DFT results

vanadium digermanide (space group I4/mmm, tetragonal) was studied in r²SCAN, where its incompressibility equals 145 GPa.